Calculated properties

We ran HSE06 on r²SCAN geometries on a Ga atom (bonded to 5 O; 3.87 Å from the defect) at an O vacancy holding two H (charge +2; as one H on metal and a hydroxyl; the missing O was bonded to 3 Ga; nearest metals Ga at 1.6 Å, Ga at 2.6 Å, Ga at 3.0 Å, Ga at 3.3 Å and Ga at 3.3 Å) in amorphous Ga-Zn oxide (Ga:Zn = 5:1) (remark: such values missed their lab check; a learned potential made the glass) and found that its ⁷¹Ga NMR quadrupolar coupling parameter C_Q is -29.2 MHz.
We ran HSE06 on r²SCAN geometries on a Ga atom (bonded to 4 O at 1.81 to 1.87 Å) (the 3rd highest in coupling of 3 such) in a-InGaZnO (In:Ga:Zn = 1:4:1) (quenched, defect-free, sample ID 6) (remark: such values missed their lab check; a learned potential made the glass) and found that its ⁷¹Ga NMR quadrupolar coupling parameter C_Q is -12.9 MHz.
We ran LAK on r²SCAN geometries on a Ga atom (bonded to 4 O; 3.00 Å from the defect) at an O vacancy holding two H (charge 0; as two H on metals; the missing O was bonded to 2 Ga and 1 Zn; nearest metals Ga at 1.7 Å, Zn at 2.6 Å, Ga at 2.6 Å, Ga at 3.1 Å and Ga at 3.1 Å) in a-InGaZnO (In:Ga:Zn = 1:2:1) (remark: such values missed their lab check; a learned potential made the glass; includes a lasting rearrangement of the glass) and found that its ⁷¹Ga NMR quadrupolar coupling parameter C_Q is 7.5 MHz.
When a Ga atom (neighbours O at 1.81, 1.83, 1.89 and 1.91 Å; nearest metal Ga at 2.63 Å; 2.86 Å from the defect) at an O vacancy (charge +2; the missing O was bonded to 2 In, 1 Ga and 1 Zn; nearest metals Zn at 2.3 Å, In at 2.5 Å, In at 2.7 Å, Ga at 2.9 Å and In at 3.1 Å) in amorphous In-Ga-Zn oxide (In:Ga:Zn = 3:1:1) is calculated with HSE06 on r²SCAN geometries (remark: such values missed their lab check; a learned potential made the glass; the sign means little, as η is near 1), the ⁷¹Ga NMR quadrupolar coupling parameter C_Q is -26.0 MHz and the η (EFG) is 0.93.
We ran r2SCAN meta-GGA on a Ga atom (bonded to 4 O; 3.86 Å from the defect) at an O vacancy (charge 0; the missing O was bonded to 2 Ga and 1 Zn; nearest metals Ga at 1.5 Å, Ga at 1.5 Å, Zn at 2.3 Å, Ga at 2.9 Å and Ga at 3.3 Å) in amorphous oxide of Ga and Zn in the atomic ratio 2:1 (remark: such values missed their lab check; a learned potential made the glass) and found that its ⁷¹Ga NMR quadrupolar coupling parameter C_Q is 15.2 MHz and its η (EFG) is 0.31.
When a Ga atom (bonded to 4 O at 1.82 to 1.90 Å) (the lower in coupling of 2 such) in amorphous oxide of Ga and Zn in the atomic ratio 1:1 (quenched, defect-free, sample ID 7) is calculated with r2SCAN meta-GGA (remark: such values missed their lab check; a learned potential made the glass), the ⁷¹Ga NMR quadrupolar coupling parameter C_Q is 21.8 MHz and the η (EFG) is 0.61.
We ran LAK on r²SCAN geometries on a Ga atom (bonded to 4 O and 1 H; to 4 O without the defect; 1.89 Å from the defect) at interstitial H (charge -1; as H on metal; nearest metals Zn at 1.7 Å, Ga at 1.9 Å, Ga at 2.8 Å, In at 2.8 Å and Zn at 2.9 Å) in amorphous In-Ga-Zn oxide (In:Ga:Zn = 1:3:6) (remark: such values missed their lab check; a learned potential made the glass; usually not the lowest form at this charge) and found that its ⁷¹Ga NMR quadrupolar coupling parameter C_Q is 17.4 MHz.
When a Ga atom (bonded to 4 O at 1.82 to 1.91 Å) (the 2nd highest in coupling of 3 such) in amorphous In-Ga oxide (In:Ga = 1:1) (defect-free, quenched sample 6) is calculated with HSE06 on r²SCAN geometries (remark: such values missed their lab check; a learned potential made the glass), the ⁷¹Ga NMR quadrupolar coupling parameter C_Q is 12.9 MHz.